r2SCAN+rVV10 predicts that MeOH adsorbed on GaAs(100)-(2×2), ending in As-S pairs (molecular adsorbate, areal density 0.78 nm⁻²) has a net Bader charge on the adsorbate of -0.02 e and a vacuum level shift on adsorption of -0.32 eV.
rev-vdW-DF2 gives SiH2I2 adsorbed on Ni/Si-terminated NiSi(111) precovered with 1.3 iPr-amd per nm² (1.54 nm² cell, iPr-amd: N,N'-diisopropylacetamidinate) (remark: an adsorbed state may be short-lived) a net Bader charge on the adsorbate of -0.05 e, a work function change on adsorption of 0.37 eV and a highest harmonic wavenumber of the adsorbate of 2190 cm-1.
rev-vdW-DF2 gives AlI3 adsorbed on Al/Sc-terminated Al3Sc(111) precovered with 2.5 (MeCp) per nm² (simulation cell of 2.03 nm² in the surface plane) (remark: the surface itself rearranges; it may split as it lands; may include a further rebuilding of the surface) a net Bader charge on the adsorbate of -1.13 e, a work function change on adsorption of 0.32 eV and a highest harmonic wavenumber of the adsorbate of 312 cm-1.
rev-vdW-DF2 predicts that SiH2CH3 adsorbed on Si-terminated tetragonal WSi2(112) precovered with 9.6 CO per nm² (1.24 nm² cell) (remark: the surface itself rearranges; the layer rearranges into a lower form than its reference; the layer has a lower arrangement that the search missed; the search may have missed a lower arrangement of the layer; may include a further rebuilding of the surface; the layer is metastable) has a net Bader charge on the adsorbate of 0.42 e, a work function change on adsorption of -0.46 eV and a highest harmonic wavenumber of the adsorbate of 3048 cm-1.
rev-vdW-DF2 gives Mo(PhMe)2 adsorbed on Mo(110) precovered with 9.1 NH per nm² (1.75 nm² cell) (remark: the layer has a lower arrangement that the search missed) a net Bader charge on the adsorbate of -0.84 e, a work function change on adsorption of 0.00 eV and a highest harmonic wavenumber of the adsorbate of 3084 cm-1.
rev-vdW-DF2 predicts that SiH<sub>3</sub> adsorbed on Si-terminated Mo<sub>3</sub>Si(110) precovered with 6.7 I per nm² (simulation cell of 1.35 nm² in the surface plane) has a net Bader charge on the adsorbate of 0.04 e, a work function change on adsorption of 0.09 eV and a highest harmonic wavenumber of the adsorbate of 2228 cm-1.
r2SCAN+rVV10 gives MeOH adsorbed on bare β-Si3N4(10-10) (molecular adsorbate, areal density 0.76 nm⁻²) a net Bader charge on the adsorbate of 0.02 e and a vacuum level shift on adsorption of -1.35 eV.
rev-vdW-DF2 gives CH2C(CH2)NCHCHN adsorbed on Al-terminated NiAl(100) a net Bader charge on the adsorbate of -3.22 e, a work function change on adsorption (one adsorbate per 1.0 nm²) of -0.31 eV and a highest harmonic wavenumber of the adsorbate of 3070 cm-1.